DFT results

compound & space group & case & theory & remark & result \\
\hline
CsCl-type IrAl(110)–Cl–CsCl-type IrAl(110) junction with 7.9 Cl atoms per nm² & - & stack order bottom → top, close-packed rows ∥ & r²SCAN & an idealized interface & σ$_{Bader}$(Cl) -4.9 e/nm² \\
N on O's site in amorphous InGaZnO4 (cooled at 3 K/ps) & - & at an O site originally bonded to Ga at 1.87 Å, Zn at 2.06 Å, In at 2.12 Å & HSE06 (relaxed in HSE06) & a learned potential made the glass; not checked against measurements, and a related check on crystals missed; one site in one model & effective Hubbard correlation energy U of the defect -0.28 eV \\
the gas-phase dissociative ionization e⁻ + GaF2(NH2) → GaF(NH2)⁺ + F + 2 e⁻ & - & - & B2GP-PLYP-D3(BJ)//ωB97X-D3(BJ) & not checked against measurements & thermochemical threshold at 0 K 13.26 eV \\
bixbyite In2O3 & Ia-3 & vacancy on O's site, neutral, 1e20 defects/cm³ & r2SCAN + T-matrix and Boltzmann transport & this method missed its lab check; a lower structure may have been missed; this charge state may not be the stable one & k$_{L}$ (T = 200 K) 14.5 W m⁻¹ K⁻¹; k$_{L}$ (T = 400 K) 7.53 W m⁻¹ K⁻¹; k$_{L}$ (T = 600 K) 5.35 W m⁻¹ K⁻¹ \\
amorphous In-Ga-Zn-O (In:Ga:Zn = 1:1:4) & - & Ga atom (bonded to 4 O; 3.76 Å from the defect) at an O vacancy holding one H (charge +1; as H on metal; the missing O was bonded to 1 In, 1 Ga and 1 Zn; nearest metals In at 1.8 Å, Zn at 2.5 Å, Ga at 2.6 Å, In at 3.2 Å and Zn at 3.4 Å) & HSE06 on r2SCAN geometries & such values missed their lab check; a learned potential made the glass & ⁷¹Ga quadrupole coupling C_Q (eQV_zz/h) 16.6 MHz \\
quartz-type germania & - & interstitial As atom (As$_\text{i}$), atoms exchanged with reservoirs of the pure elements & HSE & a lower state may be missing; not checked against measurements & E$_{form}$ (E$_{F}$ at midgap) 2.45 eV; preferred defect charge q with the electron chemical potential at mid-gap 1 e; formation energy at the VBM for charge state +3 -5.99 eV; formation energy at the VBM for charge state +1 -0.47 eV; formation energy at the VBM for charge state -1 8.17 eV \\
3C-SiC & F-43m & La on C's site & HSE & not converged with the cell's size; a less sure level; less sure for a partly filled d or f shell; a charge may not be stable; not checked against measurements & trap level E$_{t}$ − E$_{v}$ (2+/+) 1.73 eV; trap depth E$_{c}$ − E$_{t}$ (2+/+) 0.50 eV \\
CH$_{3}$CH$_{2}$CH$_{2}$CH$_{2}$* → CH$_{3}$CH$_{2}$CHCH$_{2}$* + H* on Ru(0001) & - & - & rev-vdW-DF2 & not checked against measurements & reaction energy at infinite separation of the adsorbed species -0.54 eV \\
pristine W(110) & - & F atom (bonded to 2 W of the surface) of reacted MoF6 (split into F4Mo (on W) and 2 × F (on W)), surface concentration Γ = 0.88 nm⁻² & PBEsol ΔSCF on r2SCAN+rVV10 geometries & its lab check passed, but had no case like this; other products may be lower & binding energy E$_{b}$ of the fluorine 1s level with respect to the Fermi energy after calibration to one experimental line 684.48 eV \\
amorphous In-Ga-Zn-O (In:Ga:Zn = 2:1:1) & - & O atom (neighbours Ga at 1.84 Å (which has 4 O), In at 2.15 Å (5 O), In at 2.16 Å (6 O); 3.11 Å from the defect) at an O vacancy holding one H (charge -1; as H on metal; the missing O was bonded to 2 In and 1 Ga; nearest metals Ga at 1.5 Å, In at 1.7 Å, In at 2.3 Å, Ga at 3.8 Å and In at 3.9 Å) & LAK on r2SCAN geometries & such values missed their lab check; a learned potential made the glass; metals trap two of the electrons, and in HSE06 such forms are almost never as stable as charge +1 & ¹⁷O QCC (C_Q) -3.84 MHz; electric field gradient asymmetry parameter 0.73 \\
amorphous Al2O3 with 7.2 OH per nm² & - & reaction Si(nPr)Cl3 → Si(nPr)Cl2* + Cl* (Si(nPr)Cl3 = trichloro(propyl)silane), 1.11 nm² cell, gas at 10 Pa & transition-state theory on optB88-vdW//r2SCAN+rVV10 & r2SCAN+rVV10 missed its lab check on sticking probabilities; includes a surface proton's move; one patch of a glass that a learned potential made; the slab has a lower form; with estimated vibrations & log k (base 10, k in s⁻¹) for the surface reaction from the adsorbed state at 250 °C 5.0 \\
a (001) superlattice of anatase TiO2 and ZrO2 & - & 1 and 1 cation planes in turn, stress-free, space group C2 & GGA-PBEsol & not checked against measurements & ω$_{min}$ of the optical phonons at Γ (12-atom cell, nonanalytic term excluded) 88 cm^-1; highest optical phonon frequency at q = 0 (12-atom cell, no non-analytical correction) 819 cm^-1 \\
acac overlayer on the mixed Co/Si termination of CoSi(100) & - & 1.56 nm² cell, acac: acetylacetonate & rev-vdW-DF2 & - & Φ(θ = 2.6 nm⁻²) 3.63 eV; layer-averaged Bader charge of the adsorbates at a surface density of 2.6 nm⁻² -1.37 e; Φ(θ = 3.2 nm⁻²) 3.31 eV; layer-averaged Bader charge of the adsorbates at a surface density of 3.2 nm⁻² -1.17 e; Φ(θ = 3.8 nm⁻²) 3.19 eV; layer-averaged Bader charge of the adsorbates at a surface density of 3.8 nm⁻² -0.80 e \\
gas-phase reaction RhCl3 + CH3OH → Rh(CH3O)Cl2 + HCl & - & - & ωB97M-V//ωB97X-D3(BJ) & this method missed its lab check on transition metals' reaction enthalpies; a ground state's spin is unsure & ΔH$_{rxn}$ at 298 K 16.9 kJ mol⁻¹; molar Gibbs energy change on reaction at 100 °C and a pressure of 1 bar 22.5 kJ mol⁻¹; molar Gibbs energy change on reaction at 200 °C and a pressure of 1 bar 24.1 kJ mol⁻¹; molar Gibbs energy change on reaction at 300 °C and a pressure of 1 bar 25.6 kJ mol⁻¹; molar Gibbs energy change on reaction at 400 °C and a pressure of 1 bar 27.1 kJ mol⁻¹ \\
silicon–oxygen bond rupture by the combined action of HF and HCl in water for the Si(CH$_{3}$)$_{3}$–OSiH$_{3}$ cluster representing a low-k organosilicate & - & direct mechanism with no adduct intermediate, 3 additional explicit waters, preformed etchant complex at 1 mol/L & ωB97M-V/SMD//B3LYP-D4 & this method missed its lab check & Gibbs free energy of the reactant complex relative to the separated reactants at 25 °C 26.6 kJ mol⁻¹; ΔG‡ relative to separated reactants (Si–F forming, Si–O breaking, 3 H transfers, 25 °C) 79.8 kJ mol⁻¹; Gibbs free energy of the product complex relative to the separated reactants at 25 °C 11.9 kJ mol⁻¹ \\
monoclinic hafnia & - & F–vacancy complex (F$_\text{O}$–V$_\text{O}$), O sites: CN = 4 to Hf, d$_{avg}$ = 2.20 Å, and CN = 3 to Hf, d$_{avg}$ = 2.08 Å, M = 1 μB (q = +2), 0 μB (q = +1), metastable at q = +2 & HISS & the pair isn't bound at some charges; such values missed their lab check & photoluminescence linewidth at 0 K for recombination of a conduction-band electron with the defect in charge state +2 0.50 eV \\